When Rh3Al4 (space group R-3m) is calculated with MS2, the density of states N(E) averaged over approximately EF ± 0.2 eV is 0.481 states/eV per atom.